Calculations on Zr3PtNiAgAl3 (P-62m, no. 189) with PBEsol yield a formation energy per atom of -0.68 eV atom⁻¹.
With rev-vdW-DF2, we obtain for GeSeTe (P3m1, no. 156) an average volume per atom of 24.6 Å^3/atom.
Calculations on V2IrCo (R-3m, no. 166) with PBEsol (remark: not the ground state) yield a mass density of 11.51 g cm⁻³, an average nearest-neighbour interatomic distance of 2.543 Å, a unit cell dimension a of 4.152 Å, a unit-cell parameter c of 10.23 Å and a mean distance between the vanadium site and the 8 closest atoms of 2.548 Å.
Calculations on Co3PtCu4 (P2/m, no. 10) (+0.8% biaxial strain in the (001) plane) with r2SCAN yield a longest Pt–neighbour distance in the first coordination sphere of 2.663 Å and an out-of-plane strain ε⊥ for the (001) orientation of -1.286 %.
With MACE-MPA-0 (machine-learned potential), we obtain for ScNb2O6 (P2_1/c, no. 14) (remark: without LO-TO splitting) a maximum zone-center phonon frequency (no LO-TO splitting) of 629 cm^-1.
Calculations on Cr2Au5Si (Pbam, no. 55) with PBEsol (remark: not the ground state) yield an average volume per atom of 16.0 Å^3/atom.
With SevenNet-l3i5 (machine-learned potential), we obtain for Co5Ni3Mn2 (Amm2, no. 38) a minimum optical phonon frequency ω_min at the Γ point (imaginary modes negative) of 76.65 cm^-1.
Calculations on Ni5PtCu10 (Cmmm, no. 65) with PBEsol (remark: doubtful) yield a near-Fermi-level density of states (DOS, window half-width ≈ 0.4 eV) of 1.052 states/eV per atom.